DFT results

TiNb2Mo (space group F-43m) / r²SCAN / density 8.09 g/cm³ / energy above competing phases 76 meV/atom / cohesive energy 5.79 eV/atom / states at Fermi level 1.44 per eV per atom
SiH₂ (space group Pnma) / r2SCAN+rVV10 / density 1.29 g/cm³ / energy above competing phases 33 meV/atom / cohesive energy 3.13 eV/atom
Cs₂BeH₄ (space group C2/m) / r2SCAN+rVV10 / density 3.45 g/cm³ / energy above competing phases 59 meV/atom / cohesive energy 2.46 eV/atom
NaW₄O₈ (space group I4/m) / r²SCAN / density 10.12 g/cm³ / energy above competing phases 135 meV/atom / cohesive energy 6.25 eV/atom / states at Fermi level 0.20 per eV per atom
NiGa₂Se₄ (space group I4/m) / r2SCAN+rVV10 / density 5.38 g/cm³ / cohesive energy 3.63 eV/atom
Y₂BeO₄ (space group Pnma) / r²SCAN / density 4.58 g/cm³ / energy above competing phases 29 meV/atom / cohesive energy 6.93 eV/atom
ThMgH₆ (space group R-3m) / r2SCAN+rVV10 / density 5.73 g/cm³ / energy above competing phases 35 meV/atom / cohesive energy 3.19 eV/atom
ordered Cs₀.₅Na₀.₅AcO₂ (space group P3m1) / PBEsol / density 7.10 g/cm³
Ba2NbO3N (space group Imm2) / r²SCAN / density 6.13 g/cm³ / energy above competing phases 20 meV/atom / cohesive energy 6.04 eV/atom
KCO₃ (potassium peroxydicarbonate) (space group P2₁/c) / r²SCAN / density 2.09 g/cm³ / cohesive energy 4.93 eV/atom
LiLaSnS₄ (space group Ama2) / r2SCAN+rVV10 / density 3.96 g/cm³ / energy above competing phases 40 meV/atom / cohesive energy 4.55 eV/atom
BaSb₂S₄ (space group C2/m) / r2SCAN+rVV10 / density 4.63 g/cm³ / energy above competing phases 64 meV/atom / cohesive energy 3.83 eV/atom